First-principles data

Compound; Space group; Functional; Remark; Result
TlLaF4; No. 123; HSE06; doubtful: it includes the strain energy of another functional's geometry; formation energy per atom -3.50 eV per atom
MgAlGaSnAs4; No. 82; PET-MAD-S 1.6 (machine-learned potential); -; "shear sound speed (polycrystalline) 2.588 km/s; elastic Debye temperature θ_D 292.9 K"
MgCd2ZnTe4; No. 38; PBEsol; -; formation energy per atom -0.49 eV per atom
VPdSi; No. 194; r2SCAN; -; "density of states within about 0.2 eV of the Fermi energy 0.571 states/eV per atom; spin polarization near the Fermi level 43.23 %; maximum spin magnetic moment on a single atom 2.153 μ_B"